First-principles data

When N on O's site in α-SnO (P4/nmm) (with the pure elements as reservoirs) is calculated with r2SCAN+rVV10 with HSE06 band edges (remark: an unsure finite-size correction; not checked against measurements), the energy of defect formation with the Fermi level at the gap centre is 3.28 eV and the favored charge state for the Fermi level at the gap center is -1 e.
We ran transition-state theory on ωB97M-V//r2SCAN+rVV10 on RuO4 adsorbed on methylated amorphous SiO2 with 2.8 Si-CH3/nm² and 1.4 OH/nm² (model of SiOCH) (1.45 nm² cell, gas at 10 Pa) (remark: not checked against measurements; a lower, reacted state exists; one patch of a glass that a learned potential made; the slab may have a lower form) and found that its log10(equilibrium coverage) of the molecularly adsorbed species at 250 °C, as a fraction of sites and with reactions neglected is -6.6.
We ran ωB97X-D3(BJ) on gaseous RuMe⁺ (quintet, cation of: methylruthenium) (remark: a ground state's spin is unsure) and found that its zero-point energy is 0.928 eV, its min. harmonic vib. freq. is 529 cm^-1 and its max. harmonic vib. freq. is 3152 cm^-1.
When Ga on Sn's site in rutile SnO2 (P42/mnm) (charge +1, spin 1, about C2v symmetry, nucleus: Sn with 6 O at 2.05 to 2.09 Å, 4.86 Å from the atom with the most spin, mean of 4 alike) is calculated with HSE06, the net spin within the atom's Voronoi cell is 0.000 electrons.
We ran HSE06 on W on Si's site in zinc-blende SiGe (F-43m) (an ordered alloy, net spin 2 μB at charge 0 and 1 μB at charge -1) (remark: the same atoms are lower as another defect; the spin is unsure; such values missed their lab check) and found that its relaxation energy in charge state 0, from the equilibrium geometry of charge state -1 is 0.05 eV, its Huang–Rhys factor S for relaxation in charge state 0 from the geometry of charge state -1 is 2.1, its ħω_eff, charge state q = 0, along the 0/-1 configuration coordinate is 24 meV, its relaxation energy in charge state -1, from the equilibrium geometry of charge state 0 is 0.05 eV, its Huang–Rhys factor S for relaxation in charge state -1 from the geometry of charge state 0 is 2.1 and its ħω_eff, charge state q = -1, along the 0/-1 configuration coordinate is 25 meV.
We ran r2SCAN+SOC + Boltzmann transport with a constant mean free path on K4Au7Ge2 (R-3m) (r2SCAN structure) (remark: the same calculation in r2SCAN missed its lab check) and found that its low-field ordinary Hall constant at 295 K for a field applied along the a direction (positive if hole-like) is -1.26 ×10⁻¹⁰ m³/C, its ordinary weak-field Hall coefficient at 295 K with the field along the c axis (negative for electron-like carriers) is -29.4 ×10⁻¹⁰ m³/C and its directionally averaged low-field Hall coefficient R_0 at T = 295 K is -10.6 ×10⁻¹⁰ m³/C.
When three-step thermal Ir ALD on Ir(111) (Ir(Me-amd)(CO)2 → O3 → H2) (doses: 10 Pa for 2 s then 100 Pa for 10 s then 100 Pa for 10 s, with 5 s purges, Me-amd: N,N'-dimethylacetamidinate) is calculated with a mean-field microkinetic model on rev-vdW-DF2 (worse than guessing on published processes) (remark: this model missed its lab check; the model has no sink for the precursor's carbon, so any that stays limits growth; no growth of Ir, with solid C favoured; that may be false, as this functional puts deposition too far uphill; not yet steady), the net GPC (Ir, 100 °C) is 0.12 atoms/nm².
We ran HSE06-D3(BJ)//r2SCAN+rVV10 on the reaction Hf(OiPr)4 → Hf(OiPr)3* + OiPr* (Hf(OiPr)4 = tetraisopropoxohafnium) on Co native oxide surface model: wurtzite CoO(0001), 5.7 OH/nm², all bridging (1.40 nm² cell) (remark: r2SCAN+rVV10 missed its lab check on barriers; the saddle may be that of another motion) and found that its energy of the transition state with respect to the separated reactants is -1.73 eV.
When a C atom (in C7H11HfN; bonded to 3 H and N; one of 2 alike) of the adsorbed product of the step O-H* + O-Hf(C5H5)(NMe2)2* → (O)2Hf(C5H5)(NMe2)* + HNMe2 (earlier: HfCp(NMe2)3 binds at O-H and loses NMe2 as HNMe2) on (-111)-oriented monoclinic ZrO2 after surface hydroxylation (4.5 × 10¹⁴ OH/cm² in bridging sites) (coverage 0.75 per nm²) is calculated with PBEsol ΔSCF on r2SCAN+rVV10 geometries (remark: its lab check passed, but had no case like this; the product may have lower forms), the C 1s core-level binding energy (CLBE, from the surface's pre-adsorption vacuum level, aligned to one measured peak) is 290.18 eV.
We ran ωB97M-V//ωB97X-D3(BJ) on the gas-phase dissociation SBr2⁻ → SBr⁻ + Br (remark: not checked against measurements) and found that its E_diss at 0 K is 1.63 eV.
We ran r2SCAN-D4//ωB97X-D3(BJ) on the gas-phase dissociative ionization e⁻ + InCl2(OtBu) → InCl2 + OtBu⁺ (rearranged) + 2 e⁻ (remark: not checked against measurements) and found that its reaction threshold energy from thermochemistry at 0 K is 8.76 eV.
When Y on Ga's site in ZnInGaO4 (R3m) is calculated with HSE06, the nearest-neighbour distance d_NN of Y (neighbour: O), charge 0 is 2.11 angstrom and the displacement of Y from the lattice site in charge state 0 is 0.05 angstrom.
When a surface O atom (bonded to Hf, and to Hf of the adsorbate; accepting an H bond from O; level with the adsorbate-free surface's top heavy atom) beside the adsorbed product of the step O-H* + HfCp(NMe2)3 → O-Hf(NMe2)3* + CpH on hydroxylated monoclinic HfO2 (-111) facet with 2.3 terminal OH and 2.3 μ-OH groups per nm² (coverage 0.76 per nm²) is calculated with PBEsol ΔSCF on r2SCAN+rVV10 geometries (remark: its lab check passed, but had no case like this; the product may have lower forms), the O 1s core-level binding energy (CLBE, from the surface's pre-adsorption vacuum level, aligned to one measured peak) is 535.13 eV and the O 1s relative binding energy (substrate line set to zero) is -0.22 eV.
When gaseous Hdmamp⁺ (doublet, cation of: 1-dimethylamino-2-methyl-2-propanol) is calculated with ωB97X-D3(BJ), the zero-point energy is 5.714 eV.
When the elementary step CH2CO* + * → CH2* + CO* on Co(0001) is calculated with r2SCAN+rVV10//rev-vdW-DF2 (remark: not checked against measurements), the reaction energy for separately adsorbed reactants and products is -0.39 eV.
We ran CCSD(T)//ωB97X-D3(BJ) on the ZnBr⁺ + H + 2e⁻ channel in electron ionization of gaseous ZnHBr (remark: not checked against measurements) and found that its reaction threshold energy from thermochemistry at 0 K is 12.01 eV.
We ran PBE0-D3(BJ)//ωB97X-D3(BJ) on the gas-phase DEA reaction CClI + e⁻ → CCl⁻ + I (remark: not checked against measurements) and found that its reaction threshold energy from thermochemistry at 0 K is 0.74 eV.
When the Cl_Ni substitutional defect at the (110) twin boundary of MnP-type NiSi (1.47 solute atoms per nm²) is calculated with PBEsol + Landauer transport (remark: the same calculation in r2SCAN missed its lab check on pure metals' clean boundaries), the ΔRA relative to the clean boundary is 0.46 fΩ m², the ASR (area-specific resistance) is 1.60 fΩ m², the mean electron reflectivity is 49.8 % and the ballistic Landauer conductance per unit area is 0.3102 ×10¹⁵ S/m².
We ran optB88-vdW//rev-vdW-DF2 on SiCl2F2 on Si-terminated TaSi2(10-12) (remark: the same calculation in rev-vdW-DF2 missed its lab check on binding energies) and found that its ΔG_ads (harmonic approximation, 200 °C, 10 Pa) is 0.78 eV, its ΔG_ads (harmonic approximation, 300 °C, 10 Pa) is 1.01 eV and its ΔG_ads (harmonic approximation, 400 °C, 10 Pa) is 1.24 eV.
When a Cl atom (in Cl2MoO; bonded to Mo; Cl-Mo 2.23 Å) of reacted MoOCl4 (split into Cl2MoO (on Si) and 2 × Cl (on Si)) on clean Si(100)-p(2×2) surface with asymmetric dimers (coverage 0.85 per nm²) is calculated with r2SCAN+rVV10 (remark: other products may be lower), the vertical position with respect to the top non-H surface atom prior to adsorption is 3.2 angstrom.
We ran r2SCAN+rVV10 on pseudomorphic W on TiN(111), with a full layer of O in the places of the next N (3 monolayers) (remark: an idealized termination) and found that its electronic work function (EWF) is 4.72 eV, its min. distance, first deposited layer to substrate oxygen atoms is 2.08 angstrom, its Bader charge per atom in the first layer is 0.36 e, its magnitude of the Hirshfeld spin moment per top-layer atom is 0.00 μB and its first moment of the top layer's d-projected DOS relative to E_F is 0.07 eV.
We ran ωB97M(2)//PBE0-D3(BJ) on the gas-phase reaction CH3CHNC(CH3)NC(CH2)CH3 → CH3C(CH2)NCCH3 + CH3CHN (remark: not checked against measurements) and found that its reaction enthalpy at 298 K is 332.8 kJ mol⁻¹.
We ran transition-state theory on r2SCAN+rVV10 on the reaction HfCp(NMe2)3 → C11H22HfN3* + H* (by C-H scission; HfCp(NMe2)3 = (cyclopentadienyl)tris(dimethylamido)hafnium) at a full inhibitor layer of 1,3-dimethylimidazol-2-ylidene (bound by IMe → C5H7N2* + ½ H2; 3.4 per nm²) on clean W(110) (1.48 nm² cell, gas at 10 Pa) (remark: not checked against measurements; a product has no bond to the surface, and might desorb; an unconfirmed saddle; with estimated vibrations) and found that its log10(k_−1/s⁻¹) for the reverse step at 250 °C is 3.2.
We ran harmonic transition-state theory on r2SCAN+rVV10//rev-vdW-DF2 on the formation of Mo(NH)I* and H* from Mo(NH2)I* on the Mo/N-terminated β-Mo2N(001) slab (remark: the same calculation in rev-vdW-DF2 missed its lab check on barriers; the program warned about an electronic state) and found that its log10 k_fwd (s⁻¹) at 200 °C is 1.5, its log10 k_fwd (s⁻¹) at 300 °C is 3.6, its log10 k_fwd (s⁻¹) at 400 °C is 5.1 and its log10 of the reverse reaction rate per site in s⁻¹ at unit coverages and 300 °C is 1.5.
We ran r2SCAN with semicore states on an O atom (bonded to 4 Zn at 1.91 to 2.13 Å) in indium zinc oxide (amorphous, 1 In per 2 Zn) (defect-free, quenched sample 2) (remark: such values missed their lab check; a learned potential made the glass) and found that its C_Q(¹⁷O) is 3.24 MHz.
We ran PBE0-D3(BJ)//ωB97X-D3(BJ) on gaseous PtOF⁺ (triplet, cation of: fluorooxoplatinum) (remark: the singlet is spin-contaminated, so the true gap is probably about twice this) and found that its singlet energy relative to the triplet (without ZPE) is 0.14 eV.
When a (111) superlattice of rock-salt MgO and BeO (5 and 1 cation planes in turn, stress-free, space group C2/m) is calculated with r2SCAN+rVV10 (remark: not checked against measurements), the normalized projection of the VBM onto O atoms is 0.98, the oxygen character of the conduction-band-edge states is 0.51, the magnesium character of the conduction-band-edge states is 0.40 and the beryllium character of the conduction-band-edge states is 0.09.
When one W adatom at the A step of Pt(111), the step with a square microfacet is calculated with transition-state theory on PBEsol (remark: the same calculation in r2SCAN+rVV10 missed its lab check on barriers; the adatom is metastable, as it's lower once it enters or rearranges the surface), the terrace diffusion hop rate per path at 25 °C is 7.6e+08 s⁻¹, the terrace diffusion hop rate per path at 100 °C is 4.3e+09 s⁻¹, the terrace diffusion hop rate per path at 250 °C is 3e+10 s⁻¹ and the terrace diffusion hop rate per path at 400 °C is 9.1e+10 s⁻¹.
When an Al atom (bonded to 3 Cl, and to N of the surface) of intact adsorbed AlCl3 on amorphous Si3N4 (NH2: 4.3 nm⁻², NH: 4.3 nm⁻²) (coverage 0.86 per nm²) is calculated with r2SCAN on r2SCAN+rVV10 geometries (remark: one small patch, and a learned potential made the glass; the surface is metastable, as it has a lower form), the ground-state q_Bader(Al) is 2.40 e, the QTAIM charge of Al in the presence of the core hole, including the hole's charge is 2.60 e and the ΔN_Bader of the adsorbate (core-hole state minus ground state, overestimates charge transfer) is 0.22.
We ran r2SCAN on an O atom (bonded to 2 In, 1 Ga and 1 Zn; 3.46 Å from the defect) at an O vacancy (charge 0; the missing O was bonded to 2 In and 2 Zn; nearest metals In at 1.7 Å, Zn at 2.1 Å, In at 2.2 Å, Zn at 2.6 Å and Ga at 3.2 Å) in In-Ga-Zn oxide (amorphous, 3:1:1 metal atomic ratio) (remark: not checked against measurements; a learned potential made the glass; with the core hole its sign may differ) and found that its initial-state contribution to the O 1s binding energy shift from the average over O atoms in the defect-free film is 0.33 eV and its ΔE_B(O 1s, initial state) with respect to the same site in the defect-free cell is 0.13 eV.
When one Ar atom in amorphous Ta2O5 (at one cell's bottleneck, in a ring of 5 Ta and 5 O atoms, centred 0.56 Å from the nearest atom of the undisturbed glass, closest contact Ar to O 2.55 Å) is calculated with r2SCAN on r2SCAN+rVV10 geometries (remark: not checked against measurements; a learned potential made the glass; bonds of the glass change), the overall permeation barrier along the optimal minimum-energy path (MEP) through the glass, referenced to the isolated gas species is 3.27 eV and the bottleneck energy of the easiest diffusion path through the glass, relative to the most stable site is 2.73 eV.
We ran r2SCAN+rVV10 on rescaled PBEsol geometries on the W solute atom at the (100) surface of Cu (Fm-3m) (unreconstructed, with the step along [011], on the vicinal (9 -1 1) surface with terraces 11.4 Å wide, one W per 7.6 Å of step, with W in place of a top-layer Cu atom at the step's foot) (remark: relaxed with another moment than this method's) and found that its local magnetic moment on W is 0.5 μB.